DFT results

Task: estimate the PET-MAD-S 1.6 (machine-learned potential) result for Hf₂RuZn (space group No. 123).
Answer: shear modulus (Hill average) 49.27 GPa, Young's modulus (Hill average) 132.0 GPa, elastic constant C11 219.9 GPa, elastic constant C12 87.94 GPa, elastic constant C13 115.4 GPa and elastic constant C33 159.7 GPa

Q: What does SevenNet-0 (machine-learned potential) give for Fe substituting for Ru in MgRu2Ge2 (space group P4/mbm) (1 in 12)?
A: The substitution energy is 0.53 eV.

Q: What does r2SCAN give for Hf₃ZrO (space group No. 166)?
A: The lattice constant a is 6.377 Å and the lattice constant c is 7.807 Å.

Q: What does r2SCAN+SOC give for the (112̄0) surface of Hf₄AlC₂Se (space group No. 187) (5.0 Å film)?
A: The density of states within about 0.2 eV of the Fermi level is 0.583 states/eV per atom.

Task: estimate the WC result for the (010) surface of BaMo₂F₈ (space group No. 71) (8.3 Å film) (remark: not the ground state).
Answer: ionization energy 4.87 eV

Q: What does MACE-MPA-0 (machine-learned potential) give for ZrFe₄Ge₂ (space group No. 136)?
A: The volume is 13.6 Å³ per atom.

Q: What does PBEsol give for the point defect Va_{P}× in Ca₄SnP (space group No. 123) (24-atom cell, from the pure elements)?
A: The formation energy is 3.86 eV.

Task: estimate the PET-OMat-S (machine-learned potential) result for the (101̄0) surface of w-indium nitride (12.3 Å film).
Answer: surface energy 1.19 J/m²

Q: What does PET-OMat-S (machine-learned potential) give for KZn₄Bi₃ (space group No. 166)?
A: The volume is 30.0 Å³ per atom.

Q: What does r2SCAN give for the (100) surface of Y₅SiSe₄ (space group No. 87) (4.5 Å film)?
A: The density of states within about 0.2 eV of the Fermi level is 0.450 states/eV per atom.

Task: estimate the r2SCAN result for Nb₅S₄ (space group No. 87).
Answer: density of states within about 0.2 eV of the Fermi level 0.503 states/eV per atom

Task: estimate the PBEsol result for the point defect In_{Zn} (6-fold site) in TaZn₂ (space group No. 194) (1 in 24).
Answer: substitution energy 0.57 eV